Simulation summary

When interstitial-type H defect near the interface of an orthorhombic Hf0.5Zr0.5O2(100) layer on non-crystalline SiO2 (z = 1.8 Å into a-SiO2 (z = 0 at interface 1), nearest bonded atoms 1 O at q = +1 and 1 Si at q = -1) is calculated with HISS (remark: one site in one model; the same calculation in HSE06 missed its lab check), the CTL (+1/-1) relative to the o-Hf0.5Zr0.5O2 VBM is 4.36 eV.